DFT results

| compound | symmetry | system | theory | electron affinity [eV] |
|---|---|---|---|---|
| ZrSn₂Se₆ | R3̄, rhombohedral | sheet, 1L | r²SCAN | 5.77 |